First-principles data

trigonal InGaP₂ [P3m1], -1.5% (0001) biaxial strain / HSE06@PBE / calculated band gap: 1.55 eV [lab value: unstrained Ga0.5In0.5P (alloy, F-43m): band gap 1.92 eV (298 K, totally disordered alloy, near 1:1 Ga:In)]
trigonal W₃S₂Se₂Te₂ [P3m1], at 0.5 GPa / GW (G0W0 from HSE06) / calculated band gap: 1.15 eV
Rh2In3 [P-3m1] / HSE12s / calculated band gap: 0.00 eV
trigonal Ga₇AlSe₅S₃ [P3m1], at 1 GPa / r2SCAN+D3(BJ) / calculated band gap: 1.41 eV
rhombohedral CdZn₃Se₃Te [R3m] / GW (G0W0 from r2SCAN) / calculated band gap: 1.80 eV
Pd2As [Cmc21] / DFT (r2SCAN) / calculated band gap: 0.00 eV [lab value: Pd2As (Fe2P type (C22), P-62m): band gap 0 eV (a metal, no gap)]
cubic Xe [Fm3̄m], at 4 GPa / HISS / calculated band gap: 7.91 eV [lab value: Xe (solid, Fm-3m) at ambient pressure: band gap 9.32 eV (4.2 K, exciton absorption series limit)]
monoclinic Mg₂SnO₄ [C2/m] / hybrid DFT (HSE06) / calculated band gap: 4.22 eV
monoclinic InGaAl₄Sb₄P₂ [Cm] / hybrid DFT (HSE06) / calculated band gap: 0.80 eV
trigonal HfSn₂S₆ [P3̄1m] / rev-vdW-DF2 / calculated band gap: 0.43 eV
MgHg4S3Se2 [R3m] / HSE12 / calculated band gap: 0.54 eV
CuInSnTeSe3 [P1], +2.4% uniaxial strain along [010], other dimensions held / DFT-LDA / calculated band gap: 0.28 eV